| compound | space group | system | method | remark | theoretical smallest direct gap [eV] |
|---|---|---|---|---|---|
| AuAgI2 | R3m | (11-20) surface, 6.8 Å film | PBE0@PBE | doubtful: the cells may differ in a second way, such as a distortion that only some of them made, so their differences needn't come from the stated change | 3.241 |